Compound & Space group & System & Theory & Remark & Result \\
\hline
VTa4NbC6 & P3m1 & Mn substituting for V, 1 in 4 & DFT-r2SCAN & - & lattice constant a 3.139 Å; lattice constant c 15.22 Å; mean distance from the doped site to its 6 nearest neighbours 2.143 Å; change in volume per atom 0.214 % \\
ZrGa2-type TiAl₂ & - & Si substituting for Al (site 1 of 3), substituted fraction x = 1/24 & rMS-RPBEl & - & density of states within about 0.4 eV of the Fermi level 0.446 states/eV per atom \\
tetragonal ScHfPd₄Pt₂ & P4̄m2 & - & MACE-MPA-0 (machine-learned potential) & - & energy of mixing from ScHfPt6 and ScHfPd6 in the P4/mmm structure -7.256 meV/atom \\
orthorhombic ordered Hf₀.₇₅Ti₀.₂₅Bi & Pmmn & sheet, 2L & r2SCAN+D3(BJ) & doubtful & density of states within about 0.2 eV of the Fermi level 0.549 states/eV per atom \\
Sc2Fe3Ir & R-3m & neutral Fe-on-Sc antisite, 24-atom cell, from the pure elements & MACE-MPA-0 (machine-learned potential) & - & defect formation energy 1.93 eV \\
cubic ZrNiCuZn & F4̄3m & Pt substituting for Ni, substituted fraction x = 1/8 & vdW-DF-cx & - & density of states within about 0.4 eV of the Fermi level 0.682 states/eV per atom \\
L12 VCo₃ & - & Re substituting for vanadium, substituted fraction x = 1/8 & rev-vdW-DF2 & doubtful: it includes the strain energy of another functional's geometry & substitution energy 0.76 eV \\
Zr3PdAl3Ge2 & P31m & - & DFT-r2SCAN & - & lattice constant a 6.822 Å; lattice constant c 3.902 Å \\